r²SCAN+SOC run on MgLi2SnSe3Te (Cm) finished: CBM effective mass = 0.26 m_e